First-principles data

## ordered Mg0.5Zn0.5S [Pna21]
DFT-r2SCAN results
elastic shear modulus: 26 GPa
E-modulus: 70 GPa

## barium silver telluride BaAg2Te2 [Pnma]
r²SCAN+rVV10 results
net magnetic moment μ: 0.00 μ_B/atom